DFT results

1. amorphous In-Ga oxide (In:Ga = 1:2), In atom (bonded to 6 O; to 5 O without the defect; 2.52 Å from the defect) at interstitial H (charge -1; as a hydroxyl; nearest metals In at 2.5 Å, In at 2.5 Å, Ga at 2.5 Å, Ga at 2.6 Å and In at 2.6 Å): DFT-r2SCAN (remark: not checked against measurements; a learned potential made the glass; metals trap two of the electrons, and in HSE06 such forms are almost never as stable as charge +1; without the cell's charged background, about 0.2 eV higher per unit of positive charge; with the core hole its sign may differ) initial-state In 1s core-level binding energy shift relative to the In average in the defect-free film -0.10 eV, initial-state In 1s core-level binding energy shift relative to the same atom in the defect-free structure -0.52 eV
2. amorphous indium gallium oxide with an atomic In:Ga ratio of 1:1, In atom (bonded to 5 O; 3.74 Å from the defect) at an O vacancy (charge +2; the missing O was bonded to 1 In and 2 Ga; nearest metals Ga at 1.7 Å, Ga at 1.8 Å, In at 2.1 Å, Ga at 2.9 Å and Ga at 3.2 Å): DFT-r2SCAN (remark: not checked against measurements; a learned potential made the glass; includes a lasting rearrangement of the glass; without the cell's charged background, about 0.2 eV higher per unit of positive charge; with the core hole its sign may differ) initial-state In 1s core-level binding energy shift relative to the In average in the defect-free film -0.14 eV, initial-state In 1s core-level binding energy shift relative to the same atom in the defect-free structure -0.19 eV
3. a-InGaZnO (In:Ga:Zn = 3:1:1), In atom (neighbours O at 2.07, 2.09, 2.10, 2.18, 2.20 and 2.55 Å; nearest metal In at 3.01 Å; 2.95 Å from the defect) at interstitial H (charge +1; as a hydroxyl; nearest metals In at 2.4 Å, Zn at 2.6 Å, In at 2.6 Å, In at 2.9 Å and Ga at 3.0 Å): DFT-r2SCAN (remark: not checked against measurements; a learned potential made the glass; without the cell's charged background, about 0.2 eV higher per unit of positive charge; with the core hole its sign may differ) initial-state In 1s core-level binding energy shift relative to the In average in the defect-free film -0.15 eV, initial-state In 1s core-level binding energy shift relative to the same atom in the defect-free structure 0.29 eV
4. low-density a-InGaZnO₄ (ρ = 5.24 g/cm³), In atom (bonded to 5 O; 3.43 Å from the defect) at an O vacancy with one H 4.2 Å away (charge -1; as H on metal; the missing O was bonded to 2 In and 1 Zn; the metals nearest to the vacant site are In at 1.6 Å, In at 1.8 Å, Zn at 2.2 Å, Zn at 2.6 Å and In at 3.4 Å): DFT-r2SCAN (remark: not checked against measurements; a learned potential made the glass; metals trap two of the electrons, and in HSE06 such forms are almost never as stable as charge +1; without the cell's charged background, about 0.2 eV higher per unit of positive charge; with the core hole its sign may differ) initial-state In 1s core-level binding energy shift relative to the In average in the defect-free film 0.01 eV, initial-state In 1s core-level binding energy shift relative to the same atom in the defect-free structure 0.01 eV